Ta₂HfC₃ (space group Immm, No. 71) by PW91 => N(E) within ~0.2 eV of EF 0.280 states/eV per atom
ordered Zr₀.₅Ti₀.₅Te₂, sheet, both in-plane lattice constants changed by +3% by DFT-LDA (remark: doubtful) => N(E) within ~0.2 eV of EF 0.309 states/eV per atom
MoNbN₂ (space group P3m1, No. 156) by r2SCAN+rVV10 => N(E) within ~0.2 eV of EF 0.570 states/eV per atom, average vF 3.318 10⁵ m/s
AgMo (space group Cmmm, No. 65), -0.8% biaxial strain parallel to (001) by DFT-LDA => N(E) within ~0.2 eV of EF 0.641 states/eV per atom, average vF 5.835 10⁵ m/s, strain energy 2.615 meV/atom, avg. in-plane stress (+ = tension) -3.348 GPa
Cd₃Na (space group Pm3̄m, No. 221) by LDA (VWN) => N(E) within ~0.2 eV of EF 0.354 states/eV per atom
CuPtAsI (space group P3m1) by r²SCAN => N(E) within ~0.2 eV of EF 0.562 states/eV per atom, average vF 3.604 10⁵ m/s
famatinite-type Cu₃AsSe₄ by PW91 => N(E) within ~0.2 eV of EF 0.429 states/eV per atom
B2 CoGa (space group Pm-3m), -3.6% uniaxial strain along [110], other dimensions held by AM05 => N(E) within ~0.2 eV of EF 0.572 states/eV per atom, average vF 2.896 10⁵ m/s, strain energy 15.44 meV/atom, uniaxial stress (+ tensile, − compressive) -13.54 GPa
CsCl-type PtHf by GGA-PBE => N(E) within ~0.2 eV of EF 0.793 states/eV per atom
CoSe (cobalt monoselenide) (space group P6₃/mmc, No. 194), [0001] axis strained uniaxially by -2.4% by GGA-PBE => N(E) within ~0.2 eV of EF 0.892 states/eV per atom
ordered MnSe₀.₅Te₀.₅ (space group P4/mmm, No. 123) by MS2 (remark: not the ground state) => N(E) within ~0.2 eV of EF 0.297 states/eV per atom, average vF 5.328 10⁵ m/s, spin polarisation near the Fermi level 15.96 %, maximum atom-resolved spin moment 4.327 Bohr magnetons
ZnMn (space group Pm3̄m, No. 221) by GGA-PBEsol => N(E) within ~0.2 eV of EF 0.536 states/eV per atom, average vF 3.065 10⁵ m/s, spin polarisation near the Fermi level -56.26 %, maximum atom-resolved spin moment 2.716 Bohr magnetons [experiment: Mn0.50Zn0.50 (alloy, β1, CsCl type, Pm-3m): ordered moment 3.4 μB (for Mn, canted, total Mn moment, neutron diffraction)]